Calculated properties

We ran PBEsol on alpha-GaCuO₂ and found that its lowest ω_opt(Γ) (< 0 if imaginary) is 130.5 cm^-1, its average κL at room temperature is 29.19 W/(m·K), its lattice thermal conductivity κ⊥ (normal to c) at room temperature is 21.83 W/(m·K) and its lattice thermal conductivity (κxx + κyy + κzz)/3 at room temperature with one isotope per element is 29.73 W/(m·K).
We ran MACE-MPA-0+D3(BJ) (machine-learned potential) on monoclinic TiZrSe₄Br₄ (space group C2) and found that its lowest ω_opt(Γ) (< 0 if imaginary) is 56.99 cm^-1.
When ZrRhSb (space group F-43m) (+0.5% biaxial strain in the (110) plane) is calculated with SCAN+rVV10, the calculated bandgap energy is 1.36 eV.
When Pb2MnO3 (space group Immm) is calculated with PBEsol (remark: not the ground state), the volume per atom is 15.1 Å^3/atom.